Simulation summary

crystal, space group, method, result
AlIn5As6, No. 162, PBEsol+D3(BJ), average volume per atom 21.4 Å3/atom
RuPtAl2, Pmmm, DFT (PBEsol), K0 214 GPa